First-principles data

According to B2GP-PLYP-D3(BJ)//ωB97X-D3(BJ), the gas-phase dissociative ionization e⁻ + SiH2(SiMe3) → SiH2 + SiMe3⁺ + 2 e⁻ (remark: not checked against measurements) has a 0 K thermochemical threshold energy of 8.76 eV.

At the scalar-relativistic r2SCAN level, the isolated neutral Ti–Cs diatomic system (lowest state found, referenced to the free atoms) (remark: not checked against measurements; r2SCAN's free Ti atom has a configuration that isn't the lowest in CCSD(T)) shows an interatomic potential at 2.8 Å of -0.323 eV.

At the r2SCAN with a full core hole level, an O atom (neighbours Ga at 1.83 Å (which has 4 O), Zn at 1.94 Å (4 O), Zn at 1.94 Å (5 O)) in amorphous phase of In-Ga-Zn-O with 1:1:2 cation stoichiometry (defect-free quenched configuration #4, spectral broadening 1 eV, measured ZnO peak used as the energy calibration standard) (remark: such values missed their lab check; a learned potential made the glass) shows an E_onset (O K-edge, σ = 0.25 Mb) of 532.36 eV, a normalized first moment of the O K-edge XAS spectrum over 528–548 eV of 538.70 eV, a position of the 1st of 3 absorption peaks at the O K edge of 534.2 eV, an O K-edge photoabsorption peak location (no. 2 of 3) of 535.7 eV and an O K-edge absorption peak energy (3rd of 3 peaks) of 538.0 eV.

At the HSE06 on r2SCAN geometries level, a Zn atom (bonded to 4 O at 1.89 to 2.09 Å) in amorphous phase of In-Ga-Zn-O with 3:1:2 cation stoichiometry (quenched, defect-free, sample ID 1) (remark: such values missed their lab check; a learned potential made the glass) shows a ⁶⁷Zn NMR quadrupolar coupling parameter C_Q of 30.0 MHz.

At the PBEsol + Boltzmann transport with a constant relaxation time level, La3TiSb5 (P63/mcm) (r2SCAN structure) (remark: the same calculation in r2SCAN missed its lab check on Hall coefficients for a constant mean free path; without dispersion, so weakly bound layers or chains may lie too far apart; the mean Hall coefficient's sign depends on the scattering that is assumed; so anisotropic that a polycrystal's value can lie far from the mean) shows an ordinary Hall effect (OHE) coefficient in a weak a-axis magnetic field at 295 K (negative for electrons) of 9.74 ×10⁻¹⁰ m³/C, an ordinary part of the weak-field Hall coefficient at 295 K for H//c (RH < 0 if electron-like) of -9.54 ×10⁻¹⁰ m³/C and a directionally averaged low-field Hall coefficient R0 at T = 295 K of 3.31 ×10⁻¹⁰ m³/C.

According to HSE06 (partly with r2SCAN force constants) + T-matrix and Boltzmann transport, N at an interstitial site in 4H-SiC (P63mc, no. 186) (4H polytype, neutral, 1 unpaired electron, averaged over directions) (remark: the same calculation in r2SCAN missed its lab check; leaves out scattering by the defect's spin or reorientation; from a small supercell, whose images affect the defect strongly) has a defect density threshold for 10% suppression of κph at T = 300 K of 5.9e+18 cm⁻³ and a defect density threshold for 50% suppression of κph at T = 300 K of 1.1e+20 cm⁻³.

At the r²SCAN level, H interstitial migration in diamond cubic Si (Fd-3m, no. 227) (path: the lowest for long-range travel, charge -1) (remark: this method missed its lab check) shows a lowest principal component of the activation elastic dipole tensor, transition state minus the orientation average of the ground state (positive if the crystal expands) of -6.4 eV, a ΔP2 (ΔP1 ≤ ΔP2 ≤ ΔP3), principal values of the saddle-point elastic dipole minus the orientation-averaged ground-state dipole, positive = expansive of 2.3 eV and a largest principal value of the saddle-point elastic dipole tensor relative to the orientationally averaged ground-state dipole tensor (positive for lattice expansion) of 2.3 eV.

At the LAK on r2SCAN geometries level, an O atom (bonded to 1 In, 1 Ga and 1 Zn at 1.84 to 2.13 Å) in underdense amorphous InGaZnO4 of density 5.24 g/cm³ (quenched, defect-free, sample ID 4) (remark: such values missed their lab check; a learned potential made the glass) shows a ¹⁷O quadrupolar coupling constant C_Q of 3.85 MHz.